When substitutional tin on the indium site (Sn_In) (next to 3 As and 1 Sb) in InAl2As2Sb (Pm) (1 out of 4) is calculated with DFT (r2SCAN), the lattice constant a is 7.314 Å, the lattice constant b is 4.242 Å, the lattice constant c is 10.43 Å, the mean distance from the doped site to its 4 nearest neighbours is 2.718 Å and the change in volume per atom is 0.911 %.

When the (10-10) surface plane of Mg3PdAl3Ge2 (P-62m) (17.5 Å thin film) is calculated with MS-PBEl, the computed band gap is 0.00 eV.

We ran MACE-MPA-0 (machine-learned potential) on Pd3Ge4 (R-3m) and found that its energy of formation is -0.29 eV/atom.

We ran HSE06@PBE on the (001) surface plane of α-CsReO4 (7.3 Å thin film) and found that its computed smallest direct gap is 6.033 eV.